Computed values

Crystal & Symmetry & Theory & Volume per atom [Å3/atom] \\
\hline
Nb$_2$TaIr & P4$_2$/mmc & PET-MAD-S 1.6 (machine-learned potential) & 17.0 \\
LaCu$_3$ & R$\bar{3}$m & DFT-HSE06 & 19.2 \\